First-principles data

| Formula | Symmetry | Theory | off-diagonal share of the lattice thermal conductivity at 300 K from r2SCAN Boltzmann transport [%] | Average frequency-normalised phonon linewidth at 300 K (Boltzmann transport, r2SCAN) [%] | Average lattice thermal conductivity at 300 K from the Boltzmann transport equation with r2SCAN [W m⁻¹ K⁻¹] |
|---|---|---|---|---|---|
| As3 Ga3 In2 S3 | No. 25 | Boltzmann equation in r2SCAN | 2.00 | 2.00 | 5.51 |